Within PBEsol, the neutral point defect Vac_Zr (site 4 of 4) in Hf₂Zr₄CN₅ (space group P3m1) (36-atom supercell, elemental reference states) (remark: doubtful) is found to have an energy of formation of 3.67 eV.